With HSE06, we obtain for the (110) facet of Cu<sub>2</sub>O (cuprous oxide) (space group Cmcm, #63) (13.1 Å film) a calculated minimum vertical band gap of 2.011 eV. In the lab, bulk Cu2O (Pn-3m) shows a band gap of 2.17 eV (0 K).

Calculations on RuTaPb<sub>2</sub>O<sub>6</sub> (space group R-3, #148) with r2SCAN yield a calculated band gap of 0.0 eV.

Calculations on SnCo<sub>2</sub>Mn (space group Fm-3m, #225) with HSE06 yield a density of states within about 0.4 eV of the Fermi energy of 0.534 states/eV per atom, a spin polarization near the Fermi level of -58.07 % and a largest atomic spin magnetic moment of 4.102 Bohr magnetons. Measurements on SnCo2Mn (Fm-3m) find an ordered moment of 4 μB (L2_1, for Mn).

Calculations on a neutral S vacancy in Hg4S2SeTe (space group I-42m) (32-atom cell, from the pure elements) with PET-MAD-S 1.6 (machine-learned potential) yield a formation energy E<sub>f</sub> of 1.1 eV.

With HSE06, we obtain for ordered Ta<sub>0.5</sub>Nb<sub>0.5</sub>C (space group P4/nmm, #129) a calculated band gap of 0.0 eV.

With HSE06, we obtain for S incorporated on the O sublattice (site 2 of 3) in LuYLa<sub>2</sub>O<sub>6</sub> (space group P2<sub>1</sub>/c, #14) (8.33% S) a cell parameter a of 5.966 angstrom, a cell length b of 6.197 angstrom, a lattice parameter c of 10.39 angstrom, an avg. dopant–NN distance (3 neighbors) of 2.640 angstrom and a change in average atomic volume of 5.519 %.

With PBEsol, we obtain for Pt incorporated on the Ir sublattice in Ni<sub>3</sub>Ir (space group P4/mmm, #123) (1 in 8) a substitutional energy of -0.1 eV.

With MACE-MPA-0 (machine-learned potential), we obtain for the (10-10) facet of RhCrAs (space group P-62m, #189) (22.1 Å film) (remark: not the ground state) a γ<sub>surf</sub> of 1.2 J/m^2.

Calculations on Ga<sub>3</sub>CuBa (space group I4mm, #107) with HSE06 (remark: doubtful: it includes the strain energy of another functional's geometry) yield an E<sub>f</sub> of -0.4 eV atom⁻¹.

Calculations on Au incorporated on the Pd sublattice (next to 4 Hf and 8 Pd) in Pd<sub>6</sub>HfSc (space group P4/mmm, #123) (1 in 24) with PBEsol (remark: doubtful) yield a substitutional energy of 0.2 eV.

Calculations on In incorporated on the Zn sublattice in ZnSc<sub>3</sub>N<sub>2</sub> (space group P6<sub>3</sub>/mmc, #194) (1 in 8) with PET-OMat-S (machine-learned potential) yield a substitutional energy of -0.7 eV.

Calculations on Ru incorporated on the In sublattice in beta-indium monoselenide (space group P6<sub>3</sub>/mmc, #194) (1 in 16) with r²SCAN+D3(BJ) yield a cell parameter a of 4.011 angstrom, a lattice parameter c of 16.84 angstrom, an avg. dopant–NN distance (4 neighbors) of 2.453 angstrom and a change in average atomic volume of -1.615 %.